Calculated properties

DFT (r2SCAN) gives an O atom (bonded to 1 In, 1 Ga and 1 Zn at 1.78 to 2.31 Å) in reduced-density amorphous InGaZnO₄ (ρ = 5.24 g cm⁻³) (defect-free quenched configuration #4) (remark: such values missed their lab check; a learned potential made the glass) a ¹⁷O C_Q of 5.12 MHz and a quadrupolar asymmetry of 0.70.